HISS run on BaCaPb [P4/nmm], (101) surface, 13.3 Å film (remark: doubtful: the gap is so narrow that the bands may be crossed or inverted) finished: computed Eg = 0.05 eV
HISS run on Rh5Hf4Sc (110) surface [P4/mmm], film thickness 4.6 Å finished: computed Eg = 0.00 eV
HSE06 run on Ga3ZnLa (001) surface [P21/m], film thickness 22.8 Å finished: computed Eg = 0.00 eV
r2SCAN run on In5Zn2ZrHf3 [Pm] finished: computed Eg = 0.00 eV
HSE06 run on barium metavanadate [P21/c] finished: computed Eg = 3.62 eV
MGGAC run on ZnAuNi2 (100) surface [I-4m2], film thickness 7.5 Å finished: computed Eg = 0.00 eV
rVV10 run on Sn4GeSSe9 [Cm], 2D sheet, number of layers: 1 finished: computed Eg = 0.36 eV
HSE12s run on FeLaSi2 (001) surface [Cmcm], film thickness 10.0 Å finished: computed Eg = 0.00 eV
r²SCAN+SOC run on In3La5 (101) surface [I4/mcm], film thickness 13.8 Å finished: computed Eg = 0.00 eV
HSE06 run on Ni2PtRh4Co [Cm] finished: computed Eg = 0.00 eV
r²SCAN+SOC run on CaPd2GeSi [I4mm] finished: computed Eg = 0.00 eV
GFN1-xTB (tight binding) run on Zr3Se2 [Fmmm] (remark: doubtful: it relaxed to a cell whose proportions differ from the given one's by over 8%) finished: computed Eg = 0.00 eV
HSE06 run on PdPt (11-20) surface [P-6m2], film thickness 12.2 Å finished: computed Eg = 0.00 eV
HISS run on AlGaInP3 (110) surface [Cmc21], film thickness 7.7 Å finished: computed Eg = 2.79 eV
B1WC run on ZnCd4Se2S3 [P1] finished: computed Eg = 1.80 eV
TASK run on AlGaSe3 (11-20) surface [R3c], film thickness 12.9 Å (remark: doubtful: the cells may differ in a second way, such as a distortion that only some of them made, so their differences needn't come from the stated change) finished: computed Eg = 1.85 eV